formula & space group & system & theory & remark & result \\
\hline
ordered Ge$_{0.1}$Si$_{0.9}$ & Cm & neutral silicon vacancy (VSi) (site 7 of 9), 30 atoms per supercell & LDA & doubtful & net spin magnetic moment per cell 0.121 μ_B; highest spin magnetic moment among all atomic sites 0.015 μ_B \\
ordered Hf$_{0.75}$Zr$_{0.25}$O$_{2}$ & Pmm2 & substitutional bismuth impurity at the hafnium site (BiHf) (site 1 of 2), 1 of 6 replaced & revPBE & - & net spin magnetic moment per cell 0.999 μ_B; highest spin magnetic moment among all atomic sites 0.169 μ_B \\
Ge7Si3 & R3m & Mn substituting for Si (site 2 of 3), 11.1% Mn & PBE & doubtful: the moment doesn't fit the electron count, so bands are partly filled on this k-mesh & net spin magnetic moment per cell 3.444 μ_B; highest spin magnetic moment among all atomic sites 3.231 μ_B \\
ordered W$_{0.5}$Mo$_{0.5}$Se$_{1.5}$Te$_{0.5}$ & P3m1 & neutral selenium vacancy (VSe) (site 6 of 6), 36 atoms per supercell & PBE+D3(BJ) & doubtful & net spin magnetic moment per cell 0.120 μ_B; highest spin magnetic moment among all atomic sites 0.032 μ_B \\
ordered Ge$_{1.5}$Si$_{1.5}$N$_{4}$ & Pm & neutral germanium vacancy (VGe) (site 2 of 3), 28 atoms per supercell & LDA & doubtful: the moment doesn't fit the electron count, so bands are partly filled on this k-mesh & net spin magnetic moment per cell 3.408 μ_B; highest spin magnetic moment among all atomic sites 0.362 μ_B \\
Mg$_{8}$NO$_{7}$ & Fmmm & pair in the close arrangement & PBE & - & net spin magnetic moment per cell 2 μ_B; highest spin magnetic moment among all atomic sites 0.862 μ_B \\
L12 Co$_{3}$Nb & - & neutral cobalt antisite on the niobium site (CoNb), 32 atoms per supercell & PW91 & - & net spin magnetic moment per cell 5.552 μ_B; highest spin magnetic moment among all atomic sites 1.772 μ_B \\
InGa3Al2N6 & P3m1 & neutral N vacancy (site 4 of 6), 36-atom cell & WC & doubtful & net spin magnetic moment per cell 0.125 μ_B; highest spin magnetic moment among all atomic sites 0.025 μ_B \\
ordered Rb$_{0.5}$Na$_{0.5}$HO & Pm & neutral fluorine interstitial defect (F$_{i}$), biaxially strained by +1% in the (001) plane (ordered-cell indices), supercell of 36 atoms & r²SCAN & - & net spin magnetic moment per cell 1 μ_B; highest spin magnetic moment among all atomic sites 0.064 μ_B \\
LiNbO2 & P63/mmc & Ti substituting for Nb, 25% Ti & LDA & doubtful: the moment doesn't fit the electron count, so bands are partly filled on this k-mesh & net spin magnetic moment per cell 0.724 μ_B; highest spin magnetic moment among all atomic sites 0.474 μ_B \\
NaAgCl2 & P2/m & neutral Cl vacancy (site 3 of 4), 24-atom cell & PBE & doubtful: the moment doesn't fit the electron count, so bands are partly filled on this k-mesh & net spin magnetic moment per cell 0.555 μ_B; highest spin magnetic moment among all atomic sites 0.043 μ_B \\
In2GaAlO6 & P-6m2 & P substituting for O (next to 3 Ga), 4.17% P & WC & doubtful: the moment doesn't fit the electron count, so bands are partly filled on this k-mesh & net spin magnetic moment per cell 0.883 μ_B; highest spin magnetic moment among all atomic sites 0.215 μ_B \\
AgCuS (silver copper sulfide) & Cmcm & substitutional nickel impurity at the copper site (NiCu), 1 of 8 replaced & LDA & doubtful & net spin magnetic moment per cell 0.000 μ_B; highest spin magnetic moment among all atomic sites 0.000 μ_B \\
magnesiochromite (magnesium chromite) & - & substitutional manganese impurity at the chromium site (MnCr), dopant: Mn, 12.5% & r²SCAN & not the ground state & net spin magnetic moment per cell 25 μ_B; highest spin magnetic moment among all atomic sites 3.760 μ_B \\
Al$_{2}$N$_{3}$Sc & P6$_{3}$mc & substitutional carbon impurity at the nitrogen site (CN) (next to 3 Al and 1 Sc), dopant: C, 4.17% & r²SCAN & - & net spin magnetic moment per cell 1 μ_B \\
InGa3Te4 & P3m1 & Cl substituting for Te (site 4 of 4), under +2% of biaxial strain in the (0001) plane, 25% Cl & HSE03 & doubtful & net spin magnetic moment per cell 0.250 μ_B; highest spin magnetic moment among all atomic sites 0.059 μ_B \\
SnSi4C5 & P3m1 & neutral Si vacancy (site 2 of 4), 30-atom cell & PBE & doubtful: the moment doesn't fit the electron count, so bands are partly filled on this k-mesh & net spin magnetic moment per cell 1.501 μ_B; highest spin magnetic moment among all atomic sites 0.281 μ_B \\
ordered AgIn$_{0.5}$Ga$_{0.5}$Te$_{2}$ & I$\bar{4}$ & substitutional germanium impurity at the gallium site (GeGa), 1 of 4 replaced & HSEsol & doubtful & net spin magnetic moment per cell 1 μ_B \\
geikielite (magnesium titanate) & R$\bar{3}$ & substitutional phosphorus impurity at the oxygen site (PO), dopant: P, 16.7% & r²SCAN & - & net spin magnetic moment per cell 1 μ_B; highest spin magnetic moment among all atomic sites 0.375 μ_B \\
willemite-II Si3N4 & I-43d & C substituting for N, 1 in 16 & PBEsol & - & net spin magnetic moment per cell 0.999 μ_B; highest spin magnetic moment among all atomic sites 0.337 μ_B \\
Al$_{12}$As$_{9}$P$_{2}$Sb & Pm & neutral arsenic vacancy (VAs) (site 1 of 6), 24 atoms per supercell & PBE & doubtful: the moment doesn't fit the electron count, so bands are partly filled on this k-mesh & net spin magnetic moment per cell 0.889 μ_B; highest spin magnetic moment among all atomic sites 0.079 μ_B \\
alpha-quartz silica & - & substitutional boron impurity at the silicon site (BSi), 1 of 9 replaced & r²SCAN & - & net spin magnetic moment per cell 1 μ_B; highest spin magnetic moment among all atomic sites 0.215 μ_B \\
Ga5PAs4 & Cm & neutral As vacancy (site 1 of 4), 30-atom cell & PBE & doubtful & net spin magnetic moment per cell 0.161 μ_B; highest spin magnetic moment among all atomic sites 0.032 μ_B \\
graphite (C) & P63/mmc & neutral C vacancy (site 2 of 2), 36-atom cell & LDA & doubtful: the moment doesn't fit the electron count, so bands are partly filled on this k-mesh & net spin magnetic moment per cell 0.744 μ_B; highest spin magnetic moment among all atomic sites 0.167 μ_B \\